DFT results

According to PBEsol, ZrTiN2 (space group P4/mmm) has a mean density of states in a window of roughly ±0.2 eV centred on EF of 0.428 states/eV per atom and a mean Fermi speed of 7.103 10⁵ m/s. At the BLYP level, an isolated sheet of SnTiS2Se2 (on the lattice of HfSnS2Se2) shows a mean density of states in a window of roughly ±0.2 eV centred on EF of 0.224 states/eV per atom. At the PBEsol level, V2Nb2CN3 (space group #44) shows a mean density of states in a window of roughly ±0.2 eV centred on EF of 0.495 states/eV per atom. According to LDA, InB3N4 (space group #25) has a mean density of states in a window of roughly ±0.2 eV centred on EF of 0.121 states/eV per atom. According to PBE, Mo3ZrSi4 (space group #25) (remark: doubtful) has a mean density of states in a window of roughly ±0.2 eV centred on EF of 0.509 states/eV per atom. At the WC level, Al3NPSb (space group #156) shows a mean density of states in a window of roughly ±0.2 eV centred on EF of 0.270 states/eV per atom. At the PBE+D3(BJ) level, VWS4 (space group #187) (-3% biaxial strain in the (0001) plane) shows a mean density of states in a window of roughly ±0.2 eV centred on EF of 0.373 states/eV per atom, a spin polarization near EF of -16.56 %, a maximum atom-resolved spin moment of 0.505 μ_B, an E(ε) − E(0) of 27.06 meV atom⁻¹ and an average in-plane stress (σxx + σyy)/2 (tensile > 0) of -8.732 GPa. According to LDA, RhPt (space group R-3m) has a mean density of states in a window of roughly ±0.2 eV centred on EF of 1.661 states/eV per atom and a mean Fermi speed of 4.334 10⁵ m/s.